{"formula": "BaAs3", "sg": "P2_1/c", "xc": "r2SCAN", "theoretical smallest direct gap [eV]": 1.528}
{"formula": "Hf2Ti2C3N", "sg": "R-3m", "case": "V_N^{0} center, periodic cell with 32 atoms", "xc": "PBEsol", "density of states within about 0.4 eV of the Fermi level [states/eV per atom]": 0.246}